Simulation summary

Compound; Method; Remark; Result
amorphous Si64Ta36 oxide; a learned potential; -; "density 3.914 g/cm³; number density 63.52 atoms/nm³; mean coordination of the cations 4.434"
PTeSe8 glass; r2SCAN+rVV10; a learned potential made the glass; "density 4.283 g/cm³; Young's modulus 14.0 GPa; mean coordination 2.14; mean bond length 2.385 Å; formation energy 0.0723 eV/atom"
Pb-Bi-W-Te-O glass (cation ratio Pb:Bi:W:Te = 50:28:10:12); r2SCAN+rVV10; a learned potential made the glass; "density 7.819 g/cm³; Young's modulus 30.5 GPa; mean coordination of the cations 4.66; mean bond length 2.259 Å; formation energy -1.43 eV/atom"
gallium-germanium-arsenic-selenium-sulfur glass (10 at.% Ga, 11.5 at.% Ge, 24 at.% As, 19.6 at.% Se and 34.9 at.% S); a learned potential; -; "density 3.709 g/cm³; number density 37.24 atoms/nm³; mean coordination 2.735"
Pb-Bi-Te-O glass (cation ratio Pb:Bi:Te = 46:29:25); r2SCAN+rVV10; a learned potential made the glass; "density 7.364 g/cm³; Young's modulus 30.1 GPa; mean coordination of the cations 4.44; mean bond length 2.257 Å; formation energy -1.23 eV/atom"
amorphous Si52B33P15 oxide; r2SCAN+rVV10; a learned potential made the glass; "density 2.184 g/cm³; Young's modulus 50.3 GPa; mean coordination of the cations 3.72; mean bond length 1.539 Å; formation energy -2.71 eV/atom"
Al-Mg-Si-O glass (cation ratio Al:Mg:Si = 54:36:10); a learned potential; -; "density 2.818 g/cm³; number density 83.72 atoms/nm³; mean coordination of the cations 4.431"
Zr-La-Hf-O glass (cation ratio Zr:La:Hf = 37:36:27); r2SCAN+rVV10; a learned potential made the glass; "density 6.825 g/cm³; Young's modulus 114 GPa; mean coordination of the cations 6.57; mean bond length 2.264 Å; formation energy -3.74 eV/atom"
Si40.6Al2.1O2.9N54.4 glass; r2SCAN+rVV10; a learned potential made the glass; "density 3.051 g/cm³; Young's modulus 257 GPa; mean coordination of the cations 4.04; mean bond length 1.744 Å; formation energy -1.16 eV/atom"
Hf-Y-Nb-O glass (cation ratio Hf:Y:Nb = 60:34:6); r2SCAN+rVV10; a learned potential made the glass; "density 7.837 g/cm³; Young's modulus 133 GPa; mean coordination of the cations 6.51; mean bond length 2.178 Å; formation energy -3.74 eV/atom"
Ti-La-Hf-O glass (cation ratio Ti:La:Hf = 47:33:20); r2SCAN+rVV10; a learned potential made the glass; "density 5.805 g/cm³; Young's modulus 96.6 GPa; mean coordination of the cations 6.16; mean bond length 2.185 Å; formation energy -3.59 eV/atom"
non-crystalline iron-cobalt-zirconium (53 at.% Fe, 34 at.% Co and 13 at.% Zr); r2SCAN; a learned potential made the glass; "density 7.869 g/cm³; mean coordination 12.6; mean bond length 2.644 Å; formation energy 0.00932 eV/atom"
Bi-Nb-Zr-Te-O glass (cation ratio Bi:Nb:Zr:Te = 15:15:6:64); r2SCAN+rVV10; a learned potential made the glass; "density 5.802 g/cm³; Young's modulus 47.9 GPa; mean coordination of the cations 4.63; mean bond length 2.045 Å; formation energy -1.60 eV/atom"
germanium-arsenic-tellurium-selenium glass (28 at.% Ge, 6 at.% As, 20 at.% Te and 46 at.% Se); r2SCAN+rVV10; a learned potential made the glass; "density 4.607 g/cm³; Young's modulus 19.4 GPa; mean coordination 2.62; mean bond length 2.464 Å; formation energy -0.108 eV/atom"
indium-germanium-antimony-tellurium glass (20 at.% In, 30 at.% Ge, 12 at.% Sb and 38 at.% Te); r2SCAN+rVV10; a learned potential made the glass; "density 5.876 g/cm³; Young's modulus 34.4 GPa; mean coordination 3.32; mean bond length 2.788 Å; formation energy -0.0511 eV/atom"
Si23.7Al17.9O26.9N31.6 glass; r2SCAN+rVV10; a learned potential made the glass; "density 2.929 g/cm³; Young's modulus 177 GPa; mean coordination of the cations 4.09; mean bond length 1.763 Å; formation energy -1.97 eV/atom"